DFT results

## cubic rubidium silicofluoride (Rb2SiF6) (space group Fm-3m), (110) face, 9.1 Å slab
PBE results
electron affinity (EA): 1.6 eV

## wurtzite aluminium antimonide(10-10) surface, 7.6 Å slab
PBE results
electron affinity (EA): 3.8 eV
lab value: AlSb (cubic, F-43m): electron affinity 3.6 eV

## rhombohedral Al4AsP3(11-20) surface (space group R3m), 7.9 Å slab
PBE results
electron affinity (EA): 4.3 eV

## ZnTiO3 (space group Pna21), (010) surface, 10.2 Å film
PBE+U results
electron affinity (EA): 3.7 eV

## rhombohedral AlAs2AuLi2(11-20) surface (space group R3m), 8.5 Å slab
RPBE results
electron affinity (EA): 3.2 eV

## KAlF4 (space group I-4m2), (100) surface, 11.0 Å film
LDA results
electron affinity (EA): 3.2 eV

## B2 muriate of potash(110) surface, 13.6 Å slab
PBEsol results
electron affinity (EA): 1.4 eV
lab value: KCl (Fm-3m): electron affinity 0.38 eV (single crystal, additively coloured crystal with K colloids, 300-450 C, assuming metal work function 2.2 eV, electronic conductivity temperature dependence)

## Ge4Si (space group C2/m), (100) surface, 17.2 Å film, hydrogen-capped
LDA results
electron affinity (EA): 3.6 eV